DFT results

[r2SCAN+rVV10] Y–Si co-doped polar o-phase HfO2 (Pca2_1) with Y on 6.25% and Si on 3.12% of cation sites, compensated by vacancies on 1.56% of O sites, stress-free, one quasi-random Hf29Y2SiO63 cell, single domain, axis 1 the long one and 3 along the polarization as counted from fluorite: clamped-ion piezoelectric constant e33 = 0.57 C/m², internal-strain part of the piezoelectric constant e33 = -1.42 C/m², clamped-ion elastic constant C33 = 450 GPa
[r2SCAN+rVV10] amorphous SiO2 with 4.1 OH per nm², Mo(CO)6 adsorbed, 1.45 nm² cell (remark: not checked against measurements; one patch of a glass that a learned potential made; the slab has a lower form): molecular adsorption energy (negative if bound) = -0.76 eV
[r²SCAN] amorphous phase of InGaZnO4 (270 K/ps quench), O atom (bonded to 1 In and 2 Ga; 3.78 Å from the defect) at an O vacancy (charge 0; the missing O was bonded to 1 In and 2 Zn; nearest metals Zn at 1.4 Å, In at 1.7 Å, Zn at 1.8 Å, In at 3.2 Å and Zn at 3.5 Å) (remark: not checked against measurements; a learned potential made the glass; the structure isn't a minimum in HSE06; with the core hole its sign may differ): initial-state O 1s binding-energy shift (relative to its element's mean in the defect-free film) = -0.14 eV, initial-state O 1s binding-energy shift (relative to the same atom without the defect) = 0.02 eV
[PBEsol + Landauer transport] S impurity in a Σ7 [-111](321) symmetric tilt boundary of FCC Rh, substituting for Rh, 3.7 solute atoms per nm² (remark: the same calculation in r2SCAN missed its lab check on pure metals' clean boundaries; the solute changed the boundary's structure; may not be converged): specific resistance added to the clean boundary's = 0.045 fΩ m², specific resistance = 0.552 fΩ m², mean electron reflection probability = 55.9 %, Landauer conductance per area = 1.012 ×10¹⁵ S/m²
[DD-r2SCAN] 4H-carborundum [P6_3mc, hexagonal], N-F pair (N_C–F_C), in its lowest form at each charge (remark: not checked against measurements): lowest principal value of the elastic dipole (positive if it expands the crystal) (charge -1, Fermi level at the valence band top) = -0.5 eV, middle principal value of the elastic dipole (positive if it expands the crystal) (charge -1, Fermi level at the valence band top) = 4.5 eV, highest principal value of the elastic dipole (positive if it expands the crystal) (charge -1, Fermi level at the valence band top) = 22.5 eV
[RPBE ΔSCF on r2SCAN+rVV10 geometries] bare TiN(100) surface, surface Ti atom (bonded to 5 N, and to O of the adsorbate; 0.1 Å below the adsorbate-free surface's top heavy atom; one of 2 alike) beside intact adsorbed tBuCOOH, coverage 0.86 per nm² (remark: its lab check passed, but had no case like this; at best metastable, as a reacted form is lower): core-level Ti 2p3/2 binding-energy shift (relative to the substrate's own line) = 0.07 eV
[r²SCAN] amorphous In-Ga-Zn-O (In:Ga:Zn = 1:1:4), Zn atom (bonded to 4 O; 2.62 Å from the defect) at interstitial H (charge -1; as H on metal; nearest metals Zn at 1.7 Å, In at 1.8 Å, Zn at 2.6 Å, Ga at 3.2 Å and Zn at 3.2 Å) (remark: not checked against measurements; a learned potential made the glass; usually not the lowest form at this charge; without the cell's charged background, about 0.2 eV higher per unit of positive charge; with the core hole its sign may differ): initial-state Zn 1s binding-energy shift (relative to its element's mean in the defect-free film) = 0.06 eV, initial-state Zn 1s binding-energy shift (relative to the same atom without the defect) = 0.43 eV
[ωB97M-V//ωB97X-D3(BJ)] gas-phase dissociative electron attachment e⁻ + BMe2(OH) → BMe(OH)⁻ + CH3 (remark: not checked against measurements): thermochemical threshold energy at 0 K = 4.28 eV
[CCSD(T)//ωB97X-D3(BJ)] gas-phase dissociative electron attachment e⁻ + ZnMeCl → ZnMe⁻ + Cl (remark: not checked against measurements): thermochemical threshold energy at 0 K = 3.89 eV
[r2SCAN+rVV10] MoF6 adsorbed on bare rutile-phase TiO2(110), coverage 0.87 per nm², intact (remark: the gap nearly closes, so it's sensitive to the cell and method; at best metastable, as a reacted form is lower in r2SCAN+rVV10): shortest bond from adsorbate F to surface Ti = 2.36 Å, largest change in Mo-F bond length on adsorption = 0.042 Å
[HSE06+D3(BJ)//r2SCAN+rVV10] 6-atom Ir cluster on the bare AlN(10-10) surface, lowest form found, unreacted with the surface (remark: the same calculation in r2SCAN+rVV10 missed its lab check; a larger cell may hold a lower, longer shape; the flat form isn't level): binding energy per atom against isolated adatoms (positive if bound) = 1.55 eV, binding energy per atom against free atoms (positive if bound) = 5.29 eV, energy to split into adsorbed clusters of 4 and 2 atoms = 2.09 eV
[rev-vdW-DF2] Si(100)-(2×1), with one H on each dimer atom, ordered monolayer of the alkene C14H25F3 (Si-H* + R-CH=CH2 → Si-CH2CH2R*, R = 12,12,12-trifluorododecyl), 3.38 molecules per nm², 2 per cell (remark: this kind of calculation missed its lab check; such tilts were far too large): mean tilt of the tails from the surface normal = 51.5 degrees
[rev-vdW-DF2 with HSE06 band edges] 2H-tungsten(IV) sulfide, S-site P (P_S), with the pure elements as reservoirs (remark: not checked against measurements): formation energy with Fermi level in mid gap = 1.15 eV, most stable charge with Fermi level in mid gap = -1 e
[r2SCAN+rVV10] clean W(110), reaction C3H9Si* + H2O → C3H10Si + OH* at a full inhibitor layer of chlorotrimethylsilane (bound by SiMe3Cl → SiC3H9* + Cl*; 2.0 per nm²), 1.48 nm² cell: Bader charge of the reacting Si atom at the transition state = 1.88 e, Bader charge of the reacting O atom at the transition state = -1.14 e, Bader charge of the reacting H atom at the transition state = 0.11 e
[HSE06 ΔSCF on r2SCAN+rVV10 geometries] gaseous bis(ethylcyclopentadienyl)ruthenium (Ru(EtCp)2), C atom (bonded to 2 H and 2 C; one of 2 alike), isolated molecule (remark: its lab check passed, but lacked some of these elements): core-level C 1s binding energy (from the vacuum level, calibrated to one measured line) = 290.46 eV, core-level C 1s binding-energy shift (relative to C bonded to 4 H in gaseous CH4) = -0.38 eV
[ωB97X-D3(BJ)] post-reaction complex of the abstraction Nb(CH3)3Cl2 + H → Nb(CH3)3Cl + HCl in the gas phase, doublet: Nb-Cl distance (bond that the reaction breaks) = 2.78 Å, Nb-Cl Mayer bond order (bond that the reaction breaks) = 0.30, H-Cl distance (bond that the reaction forms) = 1.28 Å, H-Cl Mayer bond order (bond that the reaction forms) = 0.95
[rev-vdW-DF2] the reaction CH2CC* → CH2* + C2* on Mo(111) (remark: this method missed its lab check): activation barrier from the adsorbed reactant = 0.85 eV
[scalar-relativistic PBE0] isolated neutral Cu–Pt atom pair, lowest electronic state found, relative to the separate atoms (remark: not checked against measurements): interaction energy (0.35 Å apart) = 7915.7 eV, interaction energy (0.4 Å apart) = 5371.0 eV, interaction energy (0.45 Å apart) = 3775.2 eV, interaction energy (0.5 Å apart) = 2715.9 eV, interaction energy (0.6 Å apart) = 1431.8 eV, interaction energy (0.7 Å apart) = 778.3 eV
[PBEsol ΔSCF on r2SCAN+rVV10 geometries] hydroxylated monoclinic HfO2(-111), with 2.3 terminal OH and 2.3 bridging OH per nm², C atom (bonded to 3 H and N; one of 8 alike) of intact adsorbed Hf(NMe2)4, coverage 0.76 per nm² (remark: its lab check passed, but had no case like this; at best metastable, as a reacted form is lower): core-level C 1s binding energy (from the vacuum level of the adsorbate-free surface, calibrated to one measured line) = 290.20 eV
[HSE06 on r2SCAN+rVV10 geometries] rutile-phase TiO2 containing 1 Al in place of Ti and 1 F in place of O per 16 formula units, lowest arrangement found, stress-free, space group Cm (remark: not checked against measurements): theoretical band gap = 3.47 eV
[r²SCAN] a-GaZnO (Ga:Zn = 1:2), Zn atom (bonded to 4 O; to 5 O without the defect; 3.85 Å from the defect) at an O vacancy (charge 0; the missing O was bonded to 2 Ga and 1 Zn; nearest metals Ga at 1.6 Å, Ga at 1.6 Å, Zn at 2.9 Å, Zn at 3.4 Å and Zn at 3.4 Å) (remark: not checked against measurements; a learned potential made the glass; includes a lasting rearrangement of the glass; with the core hole its sign may differ): initial-state Zn 1s binding-energy shift (relative to its element's mean in the defect-free film) = 0.44 eV, initial-state Zn 1s binding-energy shift (relative to the same atom without the defect) = 0.12 eV
[r2SCAN ΔSCF on r2SCAN+rVV10 geometries] bare C54-TiSi2(001), Ga atom (in C4H10Ga; bonded to 2 C, and to 2 Si and 2 Ti of the surface) of reacted GaEt3 (split into C4H10Ga (on Si and Ti) and C2H5 (on Si and Ti)), coverage 0.64 per nm² (remark: not checked against measurements; the thin slab distorts; the surface is metastable, as it has a lower form; other products may be lower): core-level Ga 2p3/2 binding-energy shift (relative to Ga bonded to 3 C in gaseous GaEt3, after adding the adsorbate-free surface's work function) = -2.42 eV, initial-state part of the Ga 2p3/2 shift (relative to Ga bonded to 3 C in gaseous GaEt3, after adding the adsorbate-free surface's work function) = 0.73 eV, final-state (screening) part of the Ga 2p3/2 shift (relative to Ga bonded to 3 C in gaseous GaEt3, after adding the adsorbate-free surface's work function) = -3.15 eV
[RPBE] V [Im-3m]: lattice constant a = 3.021 Å; vs measured: a = 3.039 Å (bcc, 298 K)
[r2SCAN+rVV10] Hf2Si2O5N2 glass, reaction Hf-O + H2O → Hf-OH + H-O of one molecule with one Hf-O bond, at the bond with the lowest transition state found (remark: barely checked against measurements; a learned potential made the glass; probably about 0.2 eV too low, to judge by coupled cluster on molecules; the search is unsure in glasses with a metal; the attacked bond doesn't fully break): activation barrier (from the molecule's lowest state beside the bond) = 0.79 eV
[rev-vdW-DF2 on r2SCAN+rVV10 geometries] borophosphosilicate glass with three B and two P to 14 Si (modelled as Si28B6P4O75), one H2 molecule, at one cell's bottleneck, in a ring of 4 Si, 1 B, 2 P and 7 O atoms, centred 1.96 Å from the nearest atom of the undisturbed glass, closest contact H to O 2.35 Å (remark: not checked against measurements; the glass is a bond-switching model): barrier to permeation (highest point of the easiest path through the glass, relative to the free gas) = 0.54 eV, barrier to diffusion (highest point of the easiest path through the glass, relative to the lowest site) = 0.68 eV
[CCSD(T)//ωB97X-D3(BJ)] the gas-phase dissociative electron attachment e⁻ + nBuNH2 → NH2CH2CH2⁻ + C2H5, parent molecule: butylamine (remark: not checked against measurements): thermochemical threshold energy at 0 K = 3.45 eV
[ωB97M-V/SMD//B3LYP-D4 with 12 explicit outer waters] the aqueous equilibrium [Pd(OH)4(H2O)2] ⇌ [Pd(OH)5(H2O)]⁻ + H⁺ (remark: this method missed its lab check; the method's mean absolute error on like measurements is 1.6 log units): pKa at 25 °C = 5.1, standard Gibbs energy of reaction at 25 °C = 29.0 kJ/mol
[scalar-relativistic CCSD(T)] an isolated pair of neutral Cd and Pt atoms, lowest electronic state found, head-on collision, by centre-of-mass energy (remark: not checked against measurements; lacks spin-orbit coupling, which matters here; less sure, as one determinant describes the pair poorly): distance of closest approach (at 1 eV) = 2.033 Å
[rev-vdW-DF2 on r2SCAN+rVV10 geometries] a-Si:H supercell of composition H12Si108 (hydrogen atomic fraction 10%), one HF molecule, at one cell's bottleneck, in a ring of 16 Si atoms, centred 1.39 Å from the nearest atom of the undisturbed glass, closest contact H to H 1.22 Å (remark: not checked against measurements; a learned potential made the glass; for the intact gas, which may also react with the glass): barrier to permeation (highest point of the easiest path through the glass, relative to the free gas) = 0.75 eV, barrier to diffusion (highest point of the easiest path through the glass, relative to the lowest site) = 1.01 eV
[HSE06] an O vacancy with added 2 H near the interface of amorphous Al2O3 on amorphous SiO2, 0.6 Å into the amorphous Al2O3 from interface 1 (remark: one site in one model; the passivant doesn't stay bonded at the defect; includes a wider rearrangement of the stack; an unsure charge correction; its depth differs with its charge; this method missed its lab check): transition level above valence band of amorphous Al2O3 (+4/+2) = 1.81 eV
[LDA] polar orthorhombic (Pca21) Hf0.5Zr0.5O2 with Ce on 12.5% of the cation sites, (001) film at 0% biaxial strain, one quasi-random Hf14Zr14Ce4O64 cell, single domain, axis 1 the long one and 3 along the polarization as counted from fluorite (remark: not checked against measurements): elastic constant C44 = 84 GPa, elastic constant C55 = 85 GPa, elastic constant C66 = 119 GPa
[PBE0-D3(BJ)] the gas-phase reaction Pb(NEtMe)2 → Pb(NHMe)(NEtMe) + C2H4 (remark: not checked against measurements): reaction enthalpy at 298 K = 86.6 kJ/mol, reaction entropy at 298 K and 1 bar = 178 J/(mol K)